Formula, Symmetry, Method, Vzz(Cd) [×10²¹ V/m²], Cadmium electric field gradient (EFG) asymmetry parameter
C8H8Br2CdN2S2, "P-1, No. 2", r2SCAN+rVV10, -4.86, 0.29